DFT results

monoclinic SnRuTe (space group P2_1/c, No. 14) by r²SCAN => out-of-plane hole effective mass (⊥ ab) 0.58 m0, m*_h,b 0.67 m0, hole effective mass along the a axis 0.90 m0
hexagonal RhSn (space group P6/mmm, No. 191) by r²SCAN => E_f -0.47 eV per atom
monoclinic CsRhP2S7 (space group C2, No. 5) by r2SCAN+rVV10 shifted to the HSE06 gap => calculated absorption onset energy minus bandgap 0.14 eV, threshold energy for direct absorption of 10 per micrometer 3.37 eV, α at 589 nm (direct transitions only) 0.00 per μm, maximum theoretical PV efficiency for a 0.5-micrometer-thick absorber (direct absorption only) 8.0 %
orthorhombic K3Al2(AsO4)3 (space group Pna2_1, No. 33) by r2SCAN shifted to the HSE06 gap => threshold energy for direct absorption of 1 per micrometer 6.12 eV, calculated absorption onset energy minus bandgap 0.75 eV, threshold energy for direct absorption of 10 per micrometer 7.24 eV, α at 589 nm (direct transitions only) 0.00 per μm, maximum theoretical PV efficiency for a 0.5-micrometer-thick absorber (direct absorption only) 0.0 %